## Si dangling bond (Si₂Ge back-bonds) near the interface of HfO2/SiO2 with Si0.5Ge0.5(001) strained to the Si lattice, 0.6 Å into the Si0.5Ge0.5 from interface 4, the lower (001) face of Si0.5Ge0.5 against SiO2, total charge +1, reaction: Si-H + H on an anion → bare Si + H2
HISS results
remark: one path at one site in one model; the same calculation in HSE06 missed its lab check
energy of the transition state relative to the neutral dangling bond alone, H2 in the gas and a hole at the valence edge of Si0.5Ge0.5: 0.87 eV
energy of the final state relative to the neutral dangling bond alone, H2 in the gas and a hole at the valence edge of Si0.5Ge0.5: 0.54 eV